| Formula | Symmetry | Case | Theory | Remark | Result |
|---|---|---|---|---|---|
| TiNbCN | I-4m2 | - | PBE | - | density of states N(E) averaged over approximately E_F ± 0.4 eV 0.348 states/eV per atom |
| MoW2GeSi5 | Cm | - | PBE | doubtful: it includes the strain energy of another functional's geometry | formation energy per atom -0.30 eV/atom |
| ordered Zn0.75Cd0.25Te | #215 | - | LDA | - | volume 28.4 Å³ per atom |
| CMoN2Nb3 | #107 | v_Nb (q = 0) (5-fold site), calculated in a cell of 35 atoms | r²SCAN | - | mean radial displacement of the defect's first coordination shell (positive outward) 0.050 Å; max. displacement of host atoms 0.109 Å |
| GaAl3O6 | R3 | neutral Ga vacancy, 40-atom cell, from the pure elements | PBEsol | - | defect formation enthalpy ΔH_f 9.07 eV |
| ordered In0.5Ga0.5As | #38 | v_Ga (q = 0) (site 2 of 2), 32-atom supercell, elemental reference states | PBE+D3 | doubtful: it includes the strain energy of another functional's geometry | defect formation enthalpy ΔH_f 3.13 eV |
| ordered Cd0.5Zn0.5S | #156 | Te_S (next to 1 Cd and 3 Zn), 1-in-18 replacement | LDA | doubtful: it includes the strain energy of another functional's geometry | substitution energy E_sub 0.94 eV |
| scandium phosphide | - | (001)-oriented slab, ~11 Å thick, outermost Sc replaced by Y | LDA | - | density of states N(E) averaged over approximately E_F ± 0.2 eV 0.139 states/eV per atom |
| niobium disulfide | - | v_Nb (q = 0) in a sheet, supercell size: 36 atoms, chemical potential limit: S-rich | WC | doubtful: it includes the strain energy of another functional's geometry | defect formation enthalpy ΔH_f 3.11 eV |
| Al6N5P | #8 | v_Al (q = 0) (site 2 of 6), calculated in a cell of 36 atoms | r²SCAN | doubtful | largest local magnetic moment (spin contribution) 0.487 μ_B |
| rock-salt LiCl | Fm-3m | (110) surface, 14.3 Å film | TPSS | - | E_vac − E_CBM 1.28 eV |
| ordered In0.25Ga0.75S | #156 | v_Ga (q = 0) (site 2 of 3), 32-atom supercell, elemental reference states | r²SCAN+D3(BJ) | - | defect formation enthalpy ΔH_f 3.66 eV |